Calculations on Sc2Se3 [P-3m1] with r²SCAN+D3(BJ) yield an electron effective mass of 0.59 mₑ.
Calculations on LaFClI [R3m, #160] with rVV10 (remark: doubtful) yield an electron effective mass of 3.86 mₑ.